First-principles data

At the optB88-vdW//rev-vdW-DF2 level, the dissociation step *RhCl(CO) → *RhCl + *CO on N/Rh(111) with 6.0 N atoms per nm² already on the surface (cell cross-section 1.01 nm^2) (remark: the same calculation in rev-vdW-DF2 missed its lab check on clean surfaces' barriers; the layer has a lower arrangement that the search missed; the barrier may be too high, as the path starts above the reactants' lowest state; the layer rearranges into a higher form than its reference, and a lower one may exist) shows an intrinsic activation energy of the surface step, from the adsorbed reactant of 0.80 eV, an activation barrier for the back reaction starting from separately adsorbed products of 0.85 eV and a difference in gas-referenced transition-state energy between the covered and clean surfaces (covered − clean) of 0.95 eV.
At the r2SCAN on r2SCAN+rVV10 geometries level, a surface O atom (bonded to 2 Ti, and to Si of the adsorbate; 0.2 Å above the adsorbate-free surface's top heavy atom) beside the adsorbed product of the step SiMe3(NMe2) → SiMe3* + NMe2* on bare anatase TiO2(101) (coverage 0.86 per nm²) (remark: the product may have lower forms) shows an O Bader charge (ground state) of -1.44 e and an atoms-in-molecules (AIM) charge on O with the core vacancy present and its charge counted of -0.88 e.
At the HISS level, a regular In-O bond near the interface of amorphous HfO2 on amorphous InGaZn4O7 (0.7 Å into the amorphous InGaZn4O7 from interface 2, total charge 0, reaction: among the atoms of In-O + HF, a step that breaks Ga-F, Zn-O, Zn-O, Zn-O, O-Hf, Hf-O, Hf-O and O-H and forms Zn-F, Zn-O, Zn-O, O-Hf, O-Hf, Hf-O, Hf-O and O-H) (remark: one path at one site in one model; an end point may not be fully relaxed; may include a change elsewhere in the stack; not checked against measurements) shows an energy of the reaction-path starting point relative to the neutral site and HF at infinite separation of -0.83 eV and a final-state energy on the reaction path, measured from the unreacted neutral site and isolated HF of -0.73 eV.
At the r2SCAN-D4/SMD//B3LYP-D4 level, the aqueous cleavage of the Ge-Ge bond of Ge(GeH3)(OH)2-GeH3 (a cluster model of germanium) by water (helped by F⁻) (3 further explicit waters, etchant at 1 mol/L, direct path with no adduct) (remark: this method missed its lab check; ωB97M-V's barriers for Ge and SiGe are far above those from measured etch rates) shows a Gibbs energy of activation at 25 °C taken as the largest increase from the reactants or any preceding minimum of 108.2 kJ mol⁻¹ and a log10 k (Eyring, per bond, k in s⁻¹, 25 °C, 1 M etchant) of -6.2.
At the r2SCAN+rVV10//rev-vdW-DF2 level, the reaction 3 Ir(acac)3(g) + 5 SiH3CH3(g) → Ir3Si5(s) + 9 CH3CHCH2(g) + 9 CH2CO(g) + 1/4 C2H4(g) + 9/2 CO2(g) + 10 H2(g) (acac: acetylacetonate) (remark: this method missed its lab check, putting depositions too far uphill) shows an electronic energy of reaction of 12.82 eV, a thermodynamic driving force as ΔG of reaction at 200 °C, each gas at 1 bar of -7.59 eV, a thermodynamic driving force as ΔG of reaction at 300 °C, each gas at 1 bar of -11.34 eV and a thermodynamic driving force as ΔG of reaction at 400 °C, each gas at 1 bar of -15.08 eV.
At the r2SCAN with HSE06 band edges level, a Cr dopant on an Al site in w-AlN (remark: this method missed its lab check) shows a minimum stable charge state of -2 e.
At the ωB97X-D3(BJ) level, gaseous Si(NMe2)3(OH)⁺ (doublet, cation of: tris(dimethylamino)(hydroxy)silane) shows a shortest Si–N bond length (central atom to ligand) of 1.672 Å, a longest centre–ligand distance r_max(Si–N) of 1.747 Å, an internuclear separation R(Si–O) of 1.623 Å, a smallest ∠(N–Si–N) of 96 °, a largest angle subtended at Si by two N atoms of 112 ° and a smallest N–Si–O valence angle of 106 °.
At the LC-ωPBE-D3(BJ)/SMD//B3LYP-D4 level, the aqueous cleavage of the Si-N bond of Si(NHSiH3)2F-NHSiH3 (a cluster model of silicon nitride) by water (helped by NH4⁺) (3 further explicit waters, etchant at 1 mol/L, associative path) (remark: this method missed its lab check; ωB97M-V's Si-N barriers are far below those from measured etch rates) shows a Gibbs energy of activation at 25 °C taken as the largest increase from the reactants or any preceding minimum of 67.7 kJ mol⁻¹ and a log10 k (Eyring, per bond, k in s⁻¹, 25 °C, 1 M etchant) of 0.9.